TiW [Cmmm], (100) surface, 11.0 Å film / SevenNet-l3i5 (machine-learned potential) / surface energy γ 2.7 J/m2
bcc iron, (001) slab, 7.0 Å thick layer / optB88-vdW (remark: doubtful: it includes the strain energy of another functional's geometry) / surface energy γ 2.8 J/m2; vs expt.: Fe (Im-3m): mean surface energy 1.95 J/m² (in ultra high vacuum or helium)
Sc3InN4 [No. 123], (110) slab, 11.4 Å thick layer / DFT-LDA (remark: doubtful: it includes the strain energy of another functional's geometry) / surface energy γ 1.4 J/m2
CdZn3S2Se2 [No. 156], (11-20) slab, 6.0 Å thick layer / PET-OMat-S+D3(BJ) (machine-learned potential) / surface energy γ 0.5 J/m2
AuSn3 [No. 123], (110) slab, 6.3 Å thick layer / GGA-PBEsol / surface energy γ 0.6 J/m2
zinc-blende indium(III) phosphide [No. 216], (110) slab, 16.6 Å thick layer / GGA-PBE (remark: doubtful: it includes the strain energy of another functional's geometry) / surface energy γ 0.6 J/m2; vs expt.: surface energy 0.86 J/m² ((110) face, fracture surface energy)
SiGeO4 [No. 4], (100) slab, 13.0 Å thick layer / GGA-PBEsol / surface energy γ 1.4 J/m2
InGa3As3Sb [No. 8], (010) slab, 6.3 Å thick layer / MACE-MPA-0 (machine-learned potential) / surface energy γ 0.5 J/m2
CrPAs [No. 12], (100) slab, 3.6 Å thick layer / GGA-PBE (remark: doubtful: it includes the strain energy of another functional's geometry) / surface energy γ 1.2 J/m2
Al3PAsSb [Cm], (010) surface, 8.2 Å film / DFT-LDA (remark: doubtful: it includes the strain energy of another functional's geometry) / surface energy γ 0.8 J/m2
Ni2PAs [No. 187], (11-20) slab, 3.5 Å thick layer / rVV10 (remark: doubtful: it includes the strain energy of another functional's geometry) / surface energy γ 0.6 J/m2
WSiC2 [No. 160], (11-20) slab, 7.8 Å thick layer / PET-MAD-S 1.6 (machine-learned potential) / surface energy γ 2.4 J/m2
indium(III) sulfide (In2S3) [No. 167], (10-11) slab, 8.2 Å thick layer / r²SCAN (remark: doubtful: it includes the strain energy of another functional's geometry) / surface energy γ 0.2 J/m2
CdZnSeTe [No. 160], (11-20) slab, 8.8 Å thick layer / Stillinger-Weber (force field) / surface energy γ 0.7 J/m2
ThAl2 [No. 191], (11-20) slab, 6.6 Å thick layer / r²SCAN / surface energy γ 1.6 J/m2
lithium nickelate (LiNiO2) [No. 141], (001) slab, 6.3 Å thick layer / GGA-PBE / surface energy γ 1.2 J/m2
AsP [No. 160], (11-20) slab, 10.9 Å thick layer / GGA-PBEsol / surface energy γ 0.7 J/m2
rock-salt YAs [Fm-3m], (001) surface, 5.8 Å film / GGA-PBE / surface energy γ 0.6 J/m2
YSc2Al2N5 [C2/m], (100) surface, 18.4 Å film / GGA-PBE / surface energy γ 2.6 J/m2
WC-type VN [P-6m2], (11-20) surface, 5.4 Å film / DFT-LDA / surface energy γ 4.0 J/m2
Cu2Sb-type manganese aluminum germanide [No. 129], (100) slab, 7.7 Å thick layer / optB86b-vdW (remark: doubtful: it includes the strain energy of another functional's geometry) / surface energy γ 1.7 J/m2
cubic lithium iodide, (110) slab, 8.5 Å thick layer / r2SCAN+D3(BJ) (remark: doubtful: it includes the strain energy of another functional's geometry) / surface energy γ 0.3 J/m2
Si5C3Ge2 [No. 5], (100) slab, 11.4 Å thick layer / PET-OMAD-S (machine-learned potential) / surface energy γ 1.8 J/m2
L10-ordered MnGa, (110) slab, 5.7 Å thick layer / GGA-PBEsol / surface energy γ 1.8 J/m2